Computed values

Crystal  Symmetry  Case  Functional  Result
ZrInSn2  P4/mmm  (110) surface, 5.5 Å film  r²SCAN  E_surf 0.65 J/m²
Sr2Bi2O2S3  C2/m, monoclinic  (010)-oriented surface, film thickness 5.9 Å  GGA-PBEsol  EA 3.53 eV
Fe8Si (iron silicide)  I4/mmm, tetragonal  (100)-oriented surface, film thickness 10.9 Å  HSE  computed VBM–CBM gap 0.00 eV
RbLiPdF6  P312  (11-20) surface, 5.2 Å film  r²SCAN  ionization energy 8.15 eV
Ba7Sb4O  C2/m, monoclinic  neutral missing Ba atom (site 4 of 4), 36-atom simulation cell  rMS-RPBEl  total magnetic moment per cell 2 μ_B; maximum atom-resolved spin moment 0.139 μ_B
Sc5Sb2As2S  Imm2, orthorhombic  -  r²SCAN  average distance between Sb and its 6 nearest neighbours 2.854 angstrom
Ca2TiO4 (calcium titanium oxide)  Fddd, orthorhombic  neutral missing O atom, 28-atom simulation cell, with respect to the elemental phases  SevenNet-0 (machine-learned potential)  formation energy 6.28 eV
Ge4S2SeTe  R3m, rhombohedral  neutral antisite Se on the Te sublattice, 32-atom simulation cell, with respect to the elemental phases  PET-MAD-S 1.6 (machine-learned potential)  formation energy -0.41 eV
Ca3InN3 (calcium indium nitride)  Cmcm, orthorhombic  neutral N self-interstitial, 28-atom simulation cell  LAK  computed largest energy gap near the Fermi level 0.411 eV; computed energy separation between the highest filled and lowest empty states 0.411 eV
intermetallic Pt2Sn3  P63/mmc, hexagonal  Ag dopant on a Sn site (10-fold site), doped with 5.56% silver  HSE  electronic density of states near the Fermi level (within about 0.4 eV) 0.273 states/eV per atom
Co3NiO8  R-3m  -  r2SCAN+rVV10  lattice parameter a 5.558 angstrom; length of lattice vector c 13.03 angstrom; density ρ 5.197 g/cm³; average nearest-neighbour interatomic distance 1.851 angstrom; mean layer spacing 4.342 angstrom
intermetallic ZrAgAl  P-62m, hexagonal  (10-10)-oriented surface, film thickness 11.7 Å  r²SCAN  E_surf 1.87 J/m²